DFT results

With r2SCAN+rVV10, we obtain for amorphous Al70Zr12Ba11Si7 oxide (remark: a learned potential made the glass) a Cahill-Pohl minimum thermal conductivity at 300 K of 1.1 W/(m K), a Cahill-Pohl minimum thermal conductivity at high temperature of 1.4 W/(m K), a longitudinal speed of sound of 6.39 km/s and a transverse speed of sound of 3.46 km/s. Calculations on amorphous Al92Hf8 oxynitride with 50% N with r2SCAN+rVV10 (remark: a learned potential made the glass) yield a Cahill-Pohl minimum thermal conductivity at 300 K of 1.4 W/(m K), a Cahill-Pohl minimum thermal conductivity at high temperature of 1.9 W/(m K), a longitudinal speed of sound of 8.02 km/s and a transverse speed of sound of 4.38 km/s.